DFT results

1. Pd₂SrAs₂ [#139]: DFT-PBE electronic density of states near the Fermi level (within about 0.2 eV) 0.405 states/eV per atom, directionally averaged bare plasma frequency 4.805 eV, basal-plane Drude plasma energy ħω_p 4.223 eV, c-axis unscreened plasma energy 5.796 eV, ρ × λ (directional average) 14.50 10⁻¹⁶ Ω m², in-plane ρ_0 × λ (⊥ c) 18.11 10⁻¹⁶ Ω m²
2. Sn₃Na [#221], uniaxial [001] strain of +2.4%: DFT-r2SCAN electronic density of states near the Fermi level (within about 0.2 eV) 0.430 states/eV per atom, longitudinal stress in uniaxial tension (+) or compression (−) 0.556 GPa
3. NiPt₂IrSi₄ [#6]: DFT (LDA) electronic density of states near the Fermi level (within about 0.2 eV) 0.243 states/eV per atom
4. SnTiN2 [R-3m], at 15 GPa: DFT (LDA) electronic density of states near the Fermi level (within about 0.2 eV) 0.170 states/eV per atom, mean magnitude of the group velocity on the Fermi surface 2.796 10⁵ m/s
5. NbRuO₄ [#65]: PW91 electronic density of states near the Fermi level (within about 0.2 eV) 0.676 states/eV per atom, near-E_F spin polarization -18.09 %, highest spin magnetic moment among all atomic sites 0.204 Bohr magnetons
6. VWZr₂N₄ [#8]: rev-vdW-DF2 electronic density of states near the Fermi level (within about 0.2 eV) 0.419 states/eV per atom
7. Ni₅Pt₂Fe₃ [#12], biaxially strained by +4.5% in the (001) plane, cell otherwise fixed: DFT-PBE electronic density of states near the Fermi level (within about 0.2 eV) 1.257 states/eV per atom, near-E_F spin polarization -70.48 %, highest spin magnetic moment among all atomic sites 2.977 Bohr magnetons, strain energy per atom 57.40 meV/atom, average in-plane stress (σ_xx + σ_yy)/2 (tensile > 0) 14.98 GPa
8. WTiO₅ [#38], +6.75% [100]/[010] shear strain: DFT-PBE electronic density of states near the Fermi level (within about 0.2 eV) 0.090 states/eV per atom
9. V₄CN₃ [#221], external pressure of 7.5 GPa: LDA (VWN) electronic density of states near the Fermi level (within about 0.2 eV) 0.693 states/eV per atom
10. ZrSi3C4 [Pmm2]: vdW-DF electronic density of states near the Fermi level (within about 0.2 eV) 0.141 states/eV per atom
11. TiGeSi [#22], uniaxial [001] strain of -3%: DFT-PBE electronic density of states near the Fermi level (within about 0.2 eV) 0.335 states/eV per atom, strain energy per atom 15.12 meV/atom, longitudinal stress in uniaxial tension (+) or compression (−) -10.65 GPa
12. WSiC₂ [#186]: DFT-PBEsol electronic density of states near the Fermi level (within about 0.2 eV) 0.478 states/eV per atom